Computed values

Within optB88-vdW//rev-vdW-DF2, an adlayer of CHC on Si-terminated tetragonal MoSi2(112) (1.24 nm² cell) (remark: not checked against measurements; the surface itself rearranges; at best metastable in rev-vdW-DF2; a forced packing, past saturation; may be far too high, as forms that rebuild the surface were set aside) is found to have a mean reaction energy per adsorbate for forming the adlayer from CH₄(g) and H₂(g), at 14.5 nm⁻² of 4.08 eV.
An O atom (bonded to 2 Ga and 1 Zn; 2.79 Å from the defect) at an O vacancy holding one H (charge +1; as H on metal; the missing O was bonded to 3 Ga; nearest metals Ga at 1.9 Å, Ga at 2.4 Å, Ga at 2.6 Å, Ga at 3.0 Å and Zn at 3.3 Å) in amorphous gallium zinc oxide with an atomic Ga:Zn ratio of 2:1 was studied in LAK on r2SCAN geometries (remark: such values missed their lab check; a learned potential made the glass; includes a lasting rearrangement of the glass), where its NQCC C_Q for ¹⁷O equals -4.00 MHz.
Within harmonic transition-state theory on rev-vdW-DF2, the reaction Rh(EtCp)* → Rh* + (EtCp)* on Rh(211) (remark: this method missed its lab check on barriers; an earlier saddle may be higher) is found to have a log10 of the rate constant of the forward reaction in s⁻¹ at 200 °C of 6.5, a log10 of the rate constant of the forward reaction in s⁻¹ at 300 °C of 7.6, a log10 of the rate constant of the forward reaction in s⁻¹ at 400 °C of 8.4 and a base-10 logarithm of the per-site reverse rate constant in s⁻¹ at 300 °C and unit coverages of 8.5.
The etch step (*O)3SiF + NH3(g) → (*O)2SiF(NH2) + *OH (NH3 breaking the Si-O back bond) on amorphous SiO₂ surface bearing 4.1 OH per square nanometer (1.45 nm² slab cell, reaction at the Si with starting bonds of 1.58 Å to F and 1.60, 1.61 and 1.63 Å to O, of which the 1.61 Å one is cleaved) was studied in RPBE//r2SCAN+rVV10 (remark: not checked against measurements; one patch of a glass that a learned potential made; one site of one small amorphous model; the reference surface relaxed to a lower form; the surface is metastable, as it has a lower form), where its adsorption energy ΔE_ads of the unreacted species (more negative = more strongly bound) equals -0.31 eV, its product energy minus the sum of the isolated reactant energies equals -0.51 eV and its energy of reaction from isolated reactants to product at the most favorable site sampled equals -0.56 eV.
Within r2SCAN-D4//ωB97X-D3(BJ), the gas-phase dissociative ionization e⁻ + BHEt → BEt + H⁺ + 2 e⁻ (remark: not checked against measurements) is found to have a thermodynamic threshold energy at 0 K of 17.13 eV.
CH₄ adsorption on fluorinated β-Ga₂O₃(010) (2.9 F_t and 8.7 F_br per nm²) (molecular adsorption, coverage 0.73 nm⁻²) was studied in r2SCAN+rVV10 (remark: the surface is metastable, as it has a lower form), where its shortest nonbonded H···Ga distance between adsorbate H and surface Ga equals 2.40 Å and its largest C-H bond length change upon adsorption equals 0.009 Å.
Within r²SCAN, an O atom (bonded to 1 In, 2 Ga and 1 Zn; 3.48 Å from the defect) at an O vacancy holding two H (charge 0; as two H on metals; the missing O was bonded to 2 In and 1 Zn; nearest metals In at 2.0 Å, Zn at 2.1 Å, In at 2.1 Å, Zn at 3.6 Å and Zn at 3.6 Å) in low-density amorphous InGaZnO₄ (5.53 g/cm³) (remark: not checked against measurements; a learned potential made the glass; with the core hole its sign may differ) is found to have a ΔE_B(O 1s, initial state) with respect to the pristine-film O average of 0.33 eV and an initial-state oxygen 1s core-electron binding energy minus that of the same atom without the defect of -0.02 eV.
Fe-doped wurtzite GaN with Fe on 8.33% of cation sites (no applied stress, one SQS realization with cell contents Ga₄₄Fe₄N₄₈, uniformly poled (one domain)) was studied in r2SCAN+rVV10 (remark: not checked against measurements), where its C11 equals 352 GPa, its C12 equals 138 GPa, its C13 equals 104 GPa, its C33 equals 388 GPa and its C44 equals 92 GPa.
the first intermediate in the aqueous cleavage of the Si-O bond of Si(OSiH3)3-OH (a cluster model of SiO2) by NH3 (3 further explicit waters, etchant at 1 mol/L, associative path; at this point: adduct) was studied in ωB97M-V/SMD//B3LYP-D4, where its WBI of the Si–O bond to the leaving group equals 0.76, its IAO charge on the central Si atom equals 1.84 e, its IAO charge on the leaving O equals -0.92 e and its Si-N Wiberg bond order (new bond) equals 0.41.
the gas-phase reaction GaCl(OH)2 → GaCl(OH) + OH was studied in a collision-limit estimate on ωB97M-V//PBE0-D3(BJ) (remark: not checked against measurements), where its log10(k∞,max/s⁻¹) at 200 °C equals -27.3, its log10(k∞,max/s⁻¹) at 300 °C equals -19.4 and its log10(k∞,max/s⁻¹) at 400 °C equals -13.8.
Within r²SCAN, a Ga atom (bonded to 4 O; 3.14 Å from the defect) at an O vacancy (charge +2; the missing O was bonded to 2 Ga and 1 Zn; nearest metals Zn at 2.7 Å, Ga at 2.7 Å, Ga at 3.1 Å, Zn at 3.7 Å and Ga at 3.8 Å) in amorphous gallium zinc oxide with an atomic Ga:Zn ratio of 1:1 (remark: not checked against measurements; a learned potential made the glass; without the cell's charged background, about 0.2 eV higher per unit of positive charge; with the core hole its sign may differ) is found to have a ΔE_B(Ga 1s, initial state) with respect to the pristine-film Ga average of 0.30 eV and an initial-state gallium 1s core-electron binding energy minus that of the same atom without the defect of 0.11 eV.
Within scalar-relativistic r2SCAN, a pair of neutral Sc and Hf atoms in vacuum (lowest-energy state found, μ > 0 for Hf(δ+) polarity) is found to have a dipole moment at R = 2.2 Å of -0.31 D.
Within HSE06 on r2SCAN geometries, an O atom (bonded to 2 In and 1 Ga at 1.85 to 2.07 Å) in amorphous phase of In-Ga-Zn-O with 2:1:1 cation stoichiometry (defect-free quenched configuration #1) (remark: such values missed their lab check; a learned potential made the glass) is found to have a NQCC C_Q for ¹⁷O of 4.95 MHz.
H migration by the interstitial mechanism in HfN (Fm-3m) was studied in r²SCAN (remark: not checked against measurements), where its activation barrier for 3D migration neglecting zero-point vibrational energy equals 1.45 eV and its 3D migration energy barrier E_m with zero-point correction equals 1.42 eV.
Within r2SCAN+rVV10, Cs adatom on free-standing DV-graphene with 4 rim C atoms exchanged for O (at its adsorption site) (remark: this method missed its lab check) is found to have an out-of-plane distance from the centre plane of the sheet of 2.29 Å.
Within r2SCAN+rVV10, the etch step (*N)3Si(NH2) + HF(g) + NH3(g) → (*N)2SiF(NH2) + *NH + NH3(g) (HF breaking the Si-N back bond, with NH3 as the proton's relay) on amorphous Si₃N₄ with NH₂ and NH surface densities of 4.3 and 4.3 nm⁻² (at the Si atom initially coordinated to four N atoms at 1.72, 1.75, 1.77 and 1.77 Å, breaking the 1.77 Å bond, 1.16 nm² supercell) (remark: its edge-sharing tetrahedra may be unusually reactive; one patch of a glass that a learned potential made; one site of one small amorphous model; the surface is metastable, as it has a lower form) is found to have a ZPE correction to the reaction energy (separated reactants → separated products) of 0.13 eV.
Within LAK on r2SCAN geometries, an In atom (bonded to 5 O; to 6 O without the defect; 2.66 Å from the defect) at interstitial H (charge +1; as a hydroxyl; nearest metals In at 2.5 Å, In at 2.7 Å, In at 2.7 Å, Zn at 2.8 Å and Zn at 3.0 Å) in amorphous phase of In-Ga-Zn-O with 5:1:6 cation stoichiometry (remark: such values missed their lab check, which had only other elements; a learned potential made the glass) is found to have a ¹¹⁵In C_Q of 318 MHz.
Be(Ge) in alpha-germanium monotelluride (chemical potentials referenced to the elemental phases) was studied in r2SCAN+rVV10 with HSE06 band edges (remark: not checked against measurements), where its E_form (E_F at midgap) equals 0.00 eV and its thermodynamically stable charge state at E_F = E_VBM + E_g/2 equals 0.00 e.
Within r²SCAN, the bound Cl–vacancy pair, with the vacancy on the Al site, in rhodium aluminide (RhAl) (Pm-3m) (Cl with 8 Rh and 6 Al neighbors, including Al vacancy formation, chemical potentials from gaseous Cl₂ for Cl and the pure element for Al) (remark: not checked against measurements) is found to have a heat of solution without zero-point correction of 4.91 eV and an E_sol (with ZPE) of 4.93 eV.
A Si dangling bond (backed by three Si, a centre of the Pb family) near the interface of nitrided-SiO₂/Si(110) (depth in Si = 1.0 Å, relative to interface 2) was studied in HISS (remark: one site in one model; the same calculation in HSE06 failed its lab check), where its E_t − E_v (+1/0), Si equals 0.14 eV and its E_t − E_v (0/-1), Si equals 1.25 eV.
Within r2SCAN on r2SCAN+rVV10 geometries, an N atom (in C6H18N3Zr; bonded to 2 C and Zr; one of 3 alike) of the adsorbed product of the step O-H* + Zr(NMe2)4 → O-Zr(NMe2)3* + HNMe2 on hydroxylated α-Al2O3(0001), with 15.3 bridging OH per nm² (coverage 0.73 per nm²) (remark: the product may have lower forms) is found to have a ground-state Bader charge of N of -1.28 e, a Q_Bader of N (final state, incl. core-hole charge) of -1.21 e, a Bader electron gain ΔN of the adsorbate in response to core ionization (overestimates the transferred charge) of 0.14 and an initial-state N 1s CLS range over like atoms (max − min) of 0.14 eV.
The recoil ejection of Cl from the surface of (0001) surface of ruthenium, initially bare, with 1.3 chlorine atoms added per square nanometer (PKA: outermost Cl with 3 Cl–Ru bonds to the surface, E_PKA = 4.048 eV, direction: outward normal, cell: 0.76 nm², temperature: 0 K, one trajectory) was studied in r2SCAN molecular dynamics, where its spin moment inside the atomic spheres of the chlorine at 12.99 fs equals 0.00 μ_B, its spin moment inside the atomic spheres of the chlorine at 24.35 fs equals 0.00 μ_B, its spin moment inside the atomic spheres of the chlorine at 40.87 fs equals 0.00 μ_B, its spin moment inside the atomic spheres of the chlorine at 62 fs equals 0.00 μ_B and its spin moment inside the atomic spheres of the chlorine at 83.69 fs equals 0.34 μ_B.
polar orthorhombic (Pca21) HfO2 with Ca on 6.25% of the cation sites and Mo on 6.25% of the cation sites (stress-free, one quasi-random Hf28Ca2Mo2O64 cell, single domain, axis 1 the long one and 3 along the polarization as counted from fluorite) was studied in r2SCAN+rVV10, where its clamped-ion e33 equals 0.61 C m⁻², its e33^int equals -2.19 C m⁻² and its clamped-ion elastic modulus C33 equals 445 GPa.
Within r²SCAN, slip by 1/3[-12-10] on (10-10) in AlN (P63mc) (between atomic planes 0.90 Å apart, between its closer planes) (remark: not checked against measurements) is found to have an unstable stacking energy, atoms relaxed laterally as well as along the fault normal of 3831 mJ/m² and a u_max/u_slip on the γ-line, relaxed both normal to the plane and sideways of 0.5.